Calculated properties

In2 Ni9 Sb1 (P-3m1) was studied in PET-OMat-S (machine-learned potential), where its transverse speed of sound in a polycrystal equals 2.675 km/s and its elastic Debye temperature equals 379.8 K.
Co2 Nb1 Ru3 (P-6m2) was studied in GGA-PBEsol, where its transverse speed of sound in a polycrystal equals 2.741 km/s and its elastic Debye temperature equals 390.1 K.